Simulation summary

r²SCAN shifted to the HSE06 gap gives BaZnF4 [I41/a] a refractive index n (λ → ∞) of 1.47, an ε_inf of 2.18, a RI at 589 nm of 1.48, a long-wavelength birefringence of 0.001, a double refraction for 589 nm light of 0.001 and an Abbe no. of 89. Measurements on BaZnF4 (Cmc21) find a refractive index of 1.514 (at 1060 nm, greatest principal value).